| Compound | Case | Method | Remark | Reaction energy (electronic) [eV] | Gibbs free energy change at 200 °C for gaseous reactants and products each at 1 bar [eV] | Gibbs free energy change at 300 °C for gaseous reactants and products each at 1 bar [eV] | Gibbs free energy change at 400 °C for gaseous reactants and products each at 1 bar [eV] |
|---|---|---|---|---|---|---|---|
| the reaction MoO2(acac)2(g) + 15/16 (CH3)3CNH2(g) → Mo(s) + 19/8 CH3CCC(CH3)O(g) + 15/16 CH3CN(g) + 29/8 H2O(g) | acac: acetylacetonate | rev-vdW-DF2 | this method missed its lab check, putting depositions too far uphill | 8.21 | 3.52 | 2.62 | 1.72 |
| the reaction Ru(acac)3(g) + 57/4 O2(g) → Ru(s) + 9 CO2(g) + 6 CO(g) + 21/2 H2O(g) | acac: acetylacetonate | rev-vdW-DF2 | this method missed its lab check, putting depositions too far uphill | -51.83 | -59.25 | -60.75 | -62.24 |
| reaction IrCp(CO)2(g) + 11/8 O2(g) → Ir(s) + 3/4 CpH(g) + 5/4 CO2(g) + 2 CO(g) + 1/4 H2O(g) | - | rev-vdW-DF2 | this method missed its lab check, putting depositions too far uphill | -4.52 | -5.85 | -6.10 | -6.36 |
| formation of solid rhodium from Rh(CH2CHCH2)3(g) and 27/8 (CH3)3CNH2(g) with release of 21/4 CH3CH2CH3(g) and 27/8 CH2CNH(g) | - | r2SCAN+rVV10//rev-vdW-DF2 | this method missed its lab check, putting depositions too far uphill | 2.66 | -1.42 | -2.18 | -2.92 |